Calculated properties

alpha-quartz GeO2 [P3121], Hf–vacancy defect pair (Hf_Ge–V_Ge), charge -1, spin 1/2, about C1 symmetry, nucleus: Ge with 4 O at 1.70 to 1.78 Å, 4.01 Å from the atom with the most spin by hybrid DFT (HSE06) (remark: the isotropic part lacks core polarization) => principal ⁷³Ge hyperfine value (smallest in size) -0.48 MHz, principal ⁷³Ge hyperfine value (middle in size) -0.51 MHz, principal ⁷³Ge hyperfine value (largest in size) -0.96 MHz